{"formula": "rhombohedral Cr2VZr2N5", "sg": "R3m, rhombohedral", "case": "on the lattice of Ti2VCr2N5", "xc": "r2SCAN", "remark": "doubtful", "DOS near E_F (about ±0.2 eV) [states/eV per atom]": 0.357, "spin polarisation of the electronic states near the Fermi level [%]": -50.08, "maximum site-projected spin moment [Bohr magnetons]": 2.385}
{"formula": "orthorhombic AlTi5", "sg": "Cmmm, orthorhombic", "case": "+1.6% biaxial strain in the (001) plane, other dimensions held", "xc": "v2-sregTM", "remark": "doubtful: the average over energy may be far from the value at the Fermi level itself, and can even change the other way", "DOS near E_F (about ±0.2 eV) [states/eV per atom]": 1.290}